DFT results

r2SCAN+U run on SrCaMnGaO5 (space group C2, monoclinic), T = 300 K finished: upper cut-off frequency enclosing 50% of the integrated spectral thermal conductivity κ(ω) = 62 cm-1, upper cut-off frequency enclosing 90% of the integrated spectral thermal conductivity κ(ω) = 246 cm-1
HSE06 + SOC run on La3YZr4O14 (space group R-3m, rhombohedral), p-type transport finished: 600 K Seebeck coefficient when doped to 1e+18 carriers per cubic centimeter = 790 μV/K, 600 K Seebeck coefficient when doped to 1e+19 carriers per cubic centimeter = 592 μV/K, 600 K Seebeck coefficient when doped to 1e+20 carriers per cubic centimeter = 394 μV/K, 600 K Seebeck coefficient when doped to 1e+21 carriers per cubic centimeter = 196 μV/K
r2SCAN+rVV10 run on BiAsSe (space group Pnma, orthorhombic), T = 300 K finished: upper cut-off frequency enclosing 50% of the integrated spectral thermal conductivity κ(ω) = 41 cm-1, upper cut-off frequency enclosing 90% of the integrated spectral thermal conductivity κ(ω) = 170 cm-1
r2SCAN+U and HSE06 run on AlVF5 (space group Immm, orthorhombic) finished: high-frequency relative permittivity = 2.07, ε_ion = 2.81, RI = 1.44, Δn = 0.003, below-bandgap Fresnel reflectance = 0.033, electronic polarisability = 5.26 Å³ per formula unit